Compound	System	Theory	Remark	ΔH(298 K) of reaction [eV]
reaction Ru(chd)(CO)3(g) + 1/3 O3(g) → Ru(s) + C6H6(g) + 3 CO(g) + H2O(g)	chd: 1,3-cyclohexadiene	ωB97M-V with measured sublimation enthalpies	this method missed its lab check	-2.08